We ran r²SCAN on TlHgGaF₆ (P312) and found that its occupation n_6s per Tl atom is 1.9, its occupied Tl 6s band center relative to the valence band maximum is -1.46 eV, its occupation n_6p per Tl atom is 0.3, its occupied Tl 6p band center relative to the valence band maximum is -3.04 eV, its occupation n_5d per Hg atom is 9.9 and its occupied Hg 5d band center relative to the valence band maximum is -4.30 eV.
We ran r²SCAN on Y₂AlSi₃ (Fmmm) and found that its occupation n_4d per Y atom is 2.3, its occupied Y 4d band center relative to the Fermi level is -2.82 eV, its occupation n_3p per Al atom is 2.3, its occupied Al 3p band center relative to the Fermi level is -4.04 eV, its occupation n_3p per Si atom is 2.9 and its occupied Si 3p band center relative to the Fermi level is -4.26 eV.
We ran r²SCAN on Cd₄BeS₅ (I4̄) and found that its occupation n_4d per Cd atom is 10, its occupied Cd 4d band center relative to the valence band maximum is -7.54 eV, its occupation n_3p per S atom is 5.1 and its occupied S 3p band center relative to the valence band maximum is -2.06 eV.
We ran r²SCAN on MgRhAgIn (F4̄3m) and found that its occupation n_5p per In atom is 2.7 and its occupied In 5p band center relative to the Fermi level is -3.35 eV.